First-principles data

| compound | symmetry | case | theory | remark | result |
|---|---|---|---|---|---|
| cubic In2O3 | - | magnesium replacing indium, on In bonded to 6 O at 2.19 Å on average, magnetization 2 μB per cell at charge +1 and 1 μB per cell at charge 0 | HISS | the same atoms are lower as another defect; the host itself traps this carrier about as well; this method missed its lab check | charge-state transition level (+/0) referenced to the VBM 0.84 eV; charge-state transition level (+/0) under the CBM 2.70 eV |
| theta-Al2O3 | - | fluorine replacing oxygen, O site in a shell of 3 Al, mean radius 1.79 Å, charge states +1 and 0 with net moments of 0 μB and 1 μB respectively, the +1 state being metastable | r2SCAN meta-GGA | one charge is never the lowest (negative U); this method missed its lab check | charge-state transition level (+/0) referenced to the VBM 5.06 eV; charge-state transition level (+/0) under the CBM 0.51 eV |
| HfO2 | Pca21 | C on O's site, on the O site with 3 Hf neighbours at a mean 2.10 Å, net spin 0 μB at charge 0 and 1 μB at charge -1, in a metastable form at charge -1 | r2SCAN meta-GGA | this method missed its lab check | charge-state transition level (0/-) referenced to the VBM 2.15 eV; charge-state transition level (0/-) under the CBM 2.79 eV |
| 4H-SiC | - | phosphorus replacing carbon complexed with a carbon vacancy defect, hexagonal–hexagonal C site pair, spin magnetic moment per defect of 1 μB at charge 0 and 0 μB at charge -1 | r2SCAN meta-GGA | one charge is never the lowest (negative U); this method missed its lab check | charge-state transition level (0/-) referenced to the VBM 1.78 eV; charge-state transition level (0/-) under the CBM 0.82 eV |
| Al4Sb3As | No. 215 | lead replacing aluminum, ordered alloy | r2SCAN+rVV10 with HSE06 band edges | spin-orbit coupling matters here, and is left out; a charge may not be stable; this method missed its lab check | charge-state transition level (0/-) referenced to the VBM 1.33 eV; charge-state transition level (0/-) under the CBM 0.09 eV |
| In substitutional at the Si site of freestanding single-layer WSi2N4 | - | - | HSE06 hybrid DFT | a shallow level, mostly set by the cell's size; depends on the cell's size; such values missed their lab check | charge-state transition level (0/-) referenced to the VBM 0.48 eV; charge-state transition level (0/-) under the CBM 2.16 eV; defect level ε(0/-1) with respect to the vacuum level -5.00 eV |
| ferroelectric LiTaO3 | R3c | Co on Ta's site | HSE06 hybrid DFT | a charge may not be stable; less sure for a partly filled d or f shell; the host's gap is unsure; this method missed its lab check | charge-state transition level (4+/3+) referenced to the VBM 0.99 eV; charge-state transition level (4+/3+) under the CBM 4.43 eV |
| Si-I | - | aluminum at a substitutional site complexed with interstitial carbon, spin state with total moment 0 μB for defect charge +1 and 1 μB for defect charge 0, metastable form of the defect at charge 0 | DD-r2SCAN | it has rearranged away from the named sites; the same atoms are lower as another defect | charge-state transition level (+/0) referenced to the VBM 0.49 eV; charge-state transition level (+/0) under the CBM 0.66 eV |